r²SCAN gives cubic GaIn₄CuO₈ (F4̄3m, cubic) a net spin moment of 0.02 Bohr magnetons per atom.